DFT results

With r²SCAN, we obtain for Co1 Pd5 Pt1 in #160 an electronic density of states near the Fermi level (within about 0.2 eV) of 1.218 states/eV per atom, a spin polarization ratio near the Fermi energy of -41.81 % and a maximum local spin moment of 2.254 Bohr magnetons.
Calculations on Ag3 Ni1 in #139 with revTPSS (remark: doubtful: the average over energy may be far from the value at the Fermi level itself, and can even change the other way) yield an electronic density of states near the Fermi level (within about 0.2 eV) of 0.519 states/eV per atom.